Q: What does r²SCAN give for Ru at the Σ3 (112)[1-10] symmetric tilt grain boundary in fcc Rh (substituting for Rh, 1.41 solute atoms per nm²) (remark: the solute's site lies off the boundary plane)?
A: The shortest ruthenium-rhodium distance is 2.63 Å, the q_Bader(Ru solute) is 0.23 e and the change in grain boundary normal expansion with respect to the clean boundary is -0.01 Å.